| compound | symmetry | system | functional | remark | formation energy E_f [eV] |
|---|---|---|---|---|---|
| Ca3PI3 | #214 | neutral vacant phosphorus site (Va_P), 28-atom cell, from the pure elements | MACE-MPA-0 (machine-learned potential) | - | 3.97 |
| WGeSi | I4mm | neutral Ge-on-Si antisite, 27-atom cell, from the pure elements | PET-OMat-S (machine-learned potential) | - | 0.56 |
| Si3As4 | #215 | neutral arsenic-on-silicon antisite (As_Si), 28-atom cell, Si-rich | DFT (PBE) | doubtful: it includes the strain energy of another functional's geometry | 0.76 |
| SiGe2N4 | P21/m | neutral N vacancy (site 3 of 4), 28-atom cell, from the pure elements | DFT (PBE) | doubtful: it includes the strain energy of another functional's geometry | 3.85 |